ωB97M-V//ωB97X-D3(BJ) run on gaseous LaCl3(thf), name: trichloro(tetrahydrofuran)lanthanum finished: La 5d character of the added electron's orbital in the geometry-optimised anion = 45 %, La 6s character of the added electron's orbital in the geometry-optimised anion = 35 %, excess-electron MO fraction outside the free atoms' occupied AO shells (optimized anion) = 17 %, r_rms of the extra electron's orbital in the relaxed anion = 2.5 angstrom